Calculated properties

PdNi3In6 in P3m1, (11-20) surface, 4.4 Å film by HSE06 (remark: doubtful: it includes the strain energy of another functional's geometry) => surface energy per unit area 0.99 J/m2
Nb$_{2}$Se (100) surface in C2/m, monoclinic, 6.9 Å slab by vdW-DF-cx (remark: doubtful: it includes the strain energy of another functional's geometry) => surface energy per unit area 1.23 J/m2
NbZn2Ga in P4/mmm, Ge substituting for Ga, 1 in 8 by HSE06 => electronic DOS in a window of about ±0.4 eV centered on the Fermi energy 0.183 states/eV per atom
aluminum arsenate (100) surface in Cmmm, orthorhombic, 12.0 Å slab by HSE12 (remark: doubtful: it includes the strain energy of another functional's geometry) => surface energy per unit area 2.77 J/m2
Pt$_{2}$NiCu$_{5}$ in R3m, rhombohedral by r2SCAN => volume 12.6 Å³/atom
Ge2Si in P-3m1, neutral Ge vacancy (next to 3 Ge and 1 Si), 24-atom cell by WC => total spin moment m$_{s}$ of the cell 0.000 Bohr magnetons, largest atomic spin magnetic moment 0.000 Bohr magnetons
TaNiCu (11-20) surface in P-6m2, hexagonal, 10.3 Å slab by WC => E$_{vac}$ − E$_{F}$ 4.63 eV
magnesium cyanamide (110) surface in I-42d, tetragonal, 12.6 Å slab by CHGNet 0.3.0 (machine-learned potential) (remark: doubtful: the cells may differ in a second way, such as a distortion that only some of them made, so their differences needn't come from the stated change) => surface energy per unit area 0.27 J/m2
Pt$_{6}$Pd$_{4}$Si$_{5}$ in C2, monoclinic, Co$_\text{Pt}$ (site 5 of 6), 1 out of 12 by MACE-MPA-0 (machine-learned potential) => substitution energy 0.83 eV
MnGaB (110) surface in Cmmm, orthorhombic, 8.3 Å slab by r2SCAN => average nearest-neighbour interatomic distance 2.080 Å, film thickness t from the outermost nuclear positions 7.631 Å, minimum nearest-neighbour distance 1.732 Å
Ga$_{3}$Al$_{2}$SbN$_{3}$As$_{3}$ (10-10) surface in P31m, trigonal, 10.3 Å slab by r2SCAN => calculated lowest direct band-gap energy E$_{dir}$ 0.796 eV
Y$_{2}$VIr$_{2}$Rh in C2/m, monoclinic by PET-OMAD-S (machine-learned potential) => enthalpy of formation -0.73 eV/atom
ZnIn$_{2}$S$_{2}$Se$_{2}$ in P1, triclinic, P$_\text{S}$ (site 2 of 2), 1 out of 10 by r2SCAN => total spin moment m$_{s}$ of the cell 1 Bohr magnetons, largest atomic spin magnetic moment 0.470 Bohr magnetons
ScAgCuIn (110) surface in F-43m, cubic, 9.2 Å slab by r2SCAN => surface energy per unit area 1.27 J/m2
BaSrPBr in R3m, rhombohedral by r2SCAN => cell parameter a 4.578 Å, c lattice constant 22.95 Å
Ga$_{2}$Al$_{2}$PAs$_{3}$ in Cm, monoclinic by HSE06 => cell parameter a 11.26 Å, cell length b 7.961 Å, c lattice constant 9.747 Å, lattice parameter β (conventional cell) 125.3 deg
PdAu$_{3}$Cu$_{3}$Sn$_{5}$ in Cm, monoclinic, Au$_\text{Sn}^{0}$ (site 2 of 5), 36-atom simulation cell by r2SCAN => electronic DOS in a window of about ±0.4 eV centered on the Fermi energy 0.385 states/eV per atom
Ba$_{3}$AlO$_{5}$ in I4/mcm, tetragonal, Y$_\text{Ba}$ (10-fold site), 1 out of 24 by PBEsol => electronic DOS in a window of about ±0.4 eV centered on the Fermi energy 0.785 states/eV per atom
Ca$_{2}$FeIrO$_{6}$ in C2/m, monoclinic, V$_\text{Fe}^{0}$, 40-atom simulation cell, with respect to the elemental phases by HSE06 (remark: not the ground state; doubtful: it includes the strain energy of another functional's geometry) => energy of formation 5.16 eV
Sr2AgPdNi4Au4 in C2 by r2SCAN => enthalpy of formation -0.24 eV/atom
Mg2ScZn in I4/mmm, (100) surface, 4.5 Å film by LDA (remark: doubtful: it includes the strain energy of another functional's geometry) => surface energy per unit area 1.11 J/m2
Ga$_{2}$AlAsSe$_{3}$ in Cm, monoclinic by MGGAC => electron band mass 0.19 m_0
Sc$_{3}$FeIn$_{3}$Ge$_{2}$ (10-10) surface in P-62m, hexagonal, 12.2 Å slab by PBEsol => E$_{vac}$ − E$_{F}$ 3.54 eV
ordered Sn$_{0.5}$Ge$_{0.5}$ in P2$_{1}$, monoclinic, V$_\text{Sn}^{0}$ (site 3 of 3), 24-site supercell, μ_Sn at the Sn-rich limit by LDA (remark: doubtful: it includes the strain energy of another functional's geometry) => energy of formation 1.91 eV
Cu$_{2}$SnS$_{2}$Se (110) surface in Cmc2$_{1}$, orthorhombic, 5.8 Å slab by HLE17 => electron affinity (EA) 5.54 eV
BaCoSeSO$_{8}$ in Cm, monoclinic by B3PW91 => strong-absorption onset (α = 10 μm⁻¹) 6.809 eV, reflectance at 589 nm 5.958 %, refractive index at a wavelength of 589 nm 1.646, extinction coefficient k at 589 nm 0.000, refractive index at a wavelength of 193 nm 1.862, extinction coefficient k at 193 nm 0.024
LaLuCu$_{2}$O$_{2}$Se$_{2}$ in P4mm, tetragonal, Sb$_\text{Se}$ (site 2 of 2), 1 out of 8 by r2SCAN => substitution energy 2.05 eV
ferroelectric orthorhombic zirconia, H$_\text{O}$ (4-fold site), 6.25% H doping by r2SCAN => cell parameter a 5.281 Å, cell length b 5.091 Å, c lattice constant 5.082 Å, doped-site bond distance d$_{avg}$, averaged over the 4 nearest neighbours 2.226 Å, relative change in volume per atom -0.197 %
GaAl$_{2}$N$_{3}$ in C2/m, monoclinic, V$_\text{N}^{0}$ (site 1 of 4), 48-atom simulation cell by r2SCAN => total spin moment m$_{s}$ of the cell 1 Bohr magnetons, largest atomic spin magnetic moment 0.124 Bohr magnetons
zirconium in Fm-3m, cubic, Hf$_\text{Zr}$, 1 out of 27 by LDA => electronic DOS in a window of about ±0.4 eV centered on the Fermi energy 1.496 states/eV per atom
Ca$_{2}$ZrO$_{4}$ (010) surface in Pbam, orthorhombic, 19.6 Å slab by HSEsol => electron affinity (EA) 1.10 eV
Ta$_{5}$Rh in Cmmm, orthorhombic by PBEsol => electronic DOS in a window of about ±0.4 eV centered on the Fermi energy 0.782 states/eV per atom